First-principles data

At the r2SCAN ΔSCF on r2SCAN+rVV10 geometries level, a surface O atom (bonded to 2 H and Zn; donating 2 H bonds to O; 0.6 Å above the adsorbate-free surface's top heavy atom) beside reacted SiH4 (split into SiH3 (on O) and H (on Zn)) on hydroxylated (0001) surface of wurtzite ZnO with 5.6 bridging OH groups per nm² (adsorbed at a surface density of 0.92 × 10¹⁴ per cm²) (remark: its lab check passed, but had no case like this; the slab has an unscreened polarization field; other products may be lower) shows a final-state component of the O 1s CLS (referenced to the substrate line) of 1.76 eV.